Calculated properties

| Crystal | Symmetry | Theory | Remark | Highest optical phonon frequency at Γ [cm^-1] |
|---|---|---|---|---|
| La₂Lu₂In₂O | I4/mmm | DFT-HSE06 | without LO-TO splitting | 316 |